Calculated properties

Q: What does r2SCAN give for monoclinic Pd5Ge in C2/m?
A: The absorptive part of the interband relative permittivity at 3 eV is 11 and the absorptive part of the interband relative permittivity at 5 eV is 5.7.

Task: estimate the r2SCAN result for orthorhombic ZrRhPdAu in Pmmm.
Answer: stiffness coefficient c44 105 GPa, stiffness coefficient c55 104 GPa and stiffness coefficient c66 114 GPa

Task: estimate the r2SCAN+rVV10 result for monoclinic Cs2Ag2Ni(SCN)6·2H2O in P21/c.
Answer: hole eff. mass (2° from ab-plane normal) 1.2 m₀, m*_h,b 3.4 m₀ and effective mass of holes at 2° to the a-axis 14 m₀

Task: estimate the r2SCAN+rVV10 result for monoclinic K3La2AcSe6 in C2/m.
Answer: energy above the ground-state hull 2 meV per atom, cohesive energy 4.70 eV atom⁻¹, mass per unit volume 4.66 g/cm3 and formation energy E_f calculated with spin–orbit coupling (SOC) -2.094 eV atom⁻¹

Q: What does r2SCAN+rVV10 give for triclinic C19H12F5NO2S in P-1?
A: The energy above the ground-state hull is 338 meV per atom, the cohesive energy is 5.14 eV atom⁻¹ and the mass per unit volume is 1.70 g/cm3.

Q: What does r2SCAN give for tetragonal VAgGa in P4/nmm?
A: The closest V–V contact distance is 2.53 Å, the V–Ga nearest-neighbor distance is 2.66 Å and the Ag–Ga nearest-neighbor distance is 2.75 Å.

Task: estimate the r2SCAN+rVV10 result for triclinic KTcCl5 in P-1.
Answer: energy offset ΔE to the next same-spin valence band 0.19 eV

Q: What does r2SCAN+U give for orthorhombic SnTaV2O8 in Cmmm?
A: The bulk modulus B is 235 GPa.